Within DFT-PBEsol, Ti2Ag (I4/mmm) (-0.75% uniaxial strain along [100]) is found to have a calculated E<sub>g</sub> of 0.00 eV.
Within PBEsol+DMFT, monoclinic Ti<sub>2</sub>WTaC<sub>4</sub> (C2/m, No. 12) is found to have a calculated E<sub>g</sub> of 0.00 eV.
Within DFT-r2SCAN, orthorhombic CClN (Pmmn, No. 59) is found to have a calculated E<sub>g</sub> of 6.44 eV.
tetragonal Ti<sub>2</sub>SiAsTe<sub>2</sub> (P-4m2, No. 115) was studied in optB88-vdW, where its calculated E<sub>g</sub> equals 0.00 eV.
hexagonal Zn<sub>2</sub>CuSr<sub>2</sub>Sb<sub>3</sub> (P6<sub>3</sub>/mmc, No. 194) (under 0.5 GPa pressure) was studied in HSE12, where its calculated E<sub>g</sub> equals 0.33 eV.
HfPt3Se5Te3 (P3m1) was studied in r2SCAN+rVV10, where its calculated E<sub>g</sub> equals 0.00 eV.
Within B1WC, BaCaHgP2 (#36) is found to have a calculated E<sub>g</sub> of 1.24 eV.
Within rev-vdW-DF2, monoclinic Ti<sub>4</sub>GeSSe<sub>9</sub> (Cm, No. 8) (at the lattice parameters of Sn<sub>4</sub>GeSSe<sub>9</sub>) is found to have a calculated E<sub>g</sub> of 0.00 eV.
orthorhombic SnCaBaO<sub>4</sub> (Cmc2<sub>1</sub>, No. 36) (at the lattice parameters of BaSrSnO<sub>4</sub>) was studied in DFT-PBEsol, where its calculated E<sub>g</sub> equals 2.40 eV.
Cs3Rb2AuSbAs (R3m) was studied in DFT-HSE06, where its calculated E<sub>g</sub> equals 1.41 eV.
Within evGW0@r2SCAN, hexagonal NaGeP (P6<sub>3</sub>mc, No. 186) is found to have a calculated E<sub>g</sub> of 1.39 eV.
Within DFT (LDA), tetragonal Zn<sub>2</sub>Ir<sub>2</sub>La (I4/mmm, No. 139) is found to have a calculated E<sub>g</sub> of 0.00 eV.
Within AM05, PbCd6Te7 (R3m) is found to have a calculated E<sub>g</sub> of 0.91 eV.
cubic CuAg<sub>7</sub> (Fm-3m, No. 225) (at the lattice parameters of Pt<sub>7</sub>Cu) was studied in DFT-r2SCAN, where its calculated E<sub>g</sub> equals 0.00 eV.
tetragonal GaZn<sub>2</sub>AgO<sub>4</sub> (I-42m, No. 121) (under 4 GPa pressure) was studied in DFT-PBEsol, where its calculated E<sub>g</sub> equals 0.00 eV.
monoclinic V<sub>2</sub>Sc<sub>2</sub>O<sub>7</sub> (C2/m, No. 12) (spin-polarized, FM) was studied in SOGGA, where its calculated E<sub>g</sub> equals 0.17 eV.
Within r2SCAN+rVV10, tetragonal Al<sub>6</sub>MoNb (P4/mmm, No. 123) is found to have a calculated E<sub>g</sub> of 0.00 eV.
monoclinic Y<sub>4</sub>N<sub>2</sub>STe<sub>2</sub> (C2/m, No. 12) was studied in DFT-HSE06, where its calculated E<sub>g</sub> equals 1.57 eV.
Within DD-r2SCANH, Li2LaYS4 (I-4m2) is found to have a calculated E<sub>g</sub> of 3.52 eV.
Within DSH, monoclinic C<sub>4</sub>S<sub>6</sub> (P2<sub>1</sub>/c, No. 14) (under 1.5 GPa pressure) is found to have a calculated E<sub>g</sub> of 2.48 eV.
Within M05, rhombohedral Mg<sub>3</sub>BeS<sub>2</sub>Se<sub>2</sub> (R3m, No. 160) (-2.25% (10-10) biaxial strain) is found to have a calculated E<sub>g</sub> of 4.92 eV.
Within DFT-r2SCAN, Rb2CaSe2O8 (R-3m) (on the lattice of Rb2PbSe2O8) is found to have a calculated E<sub>g</sub> of 4.47 eV.
rhombohedral Gd<sub>4</sub>Rb<sub>3</sub>CsSe<sub>8</sub> (R-3m, No. 166) was studied in HSE12, where its calculated E<sub>g</sub> equals 2.76 eV.
Within DFT-HSE06, monoclinic Ga<sub>2</sub>Sr<sub>3</sub>As<sub>4</sub> (C2/c, No. 15) (-0.8% (100) biaxial strain) is found to have a calculated E<sub>g</sub> of 1.37 eV.
monoclinic Si<sub>2</sub>H<sub>2</sub>Cl<sub>4</sub> (P2<sub>1</sub>/c, No. 14) was studied in PBEsol+D3(BJ), where its calculated E<sub>g</sub> equals 4.46 eV.
Within DFT-HSE06, trigonal Sn<sub>4</sub>Cu<sub>3</sub>Co (P-3m1, No. 164) is found to have a calculated E<sub>g</sub> of 0.00 eV.
trigonal SnTi<sub>2</sub>HfS<sub>8</sub> (P3m1, No. 156) was studied in DFT-r2SCAN, where its calculated E<sub>g</sub> equals 0.65 eV.
triclinic C<sub>28</sub>H<sub>30</sub>O<sub>2</sub>S<sub>2</sub> (P-1, No. 2) (under 3 GPa pressure) was studied in DD-PBE0, where its calculated E<sub>g</sub> equals 1.88 eV.
Within HLE17, monoclinic Pt<sub>2</sub>HfSe<sub>6</sub> (C2/m, No. 12) is found to have a calculated E<sub>g</sub> of 0.60 eV.
Within DFT-HSE06, Cd2Zn2SeTe3 (Fmm2) (C2 order) is found to have a calculated E<sub>g</sub> of 1.63 eV.
Within MS0, KInTe (Cmcm) is found to have a calculated E<sub>g</sub> of 0.00 eV.
Within PBEsol+DMFT, tetragonal Ga<sub>2</sub>NiMgCa (P4/mmm, No. 123) (under 6 GPa pressure) is found to have a calculated E<sub>g</sub> of 0.00 eV.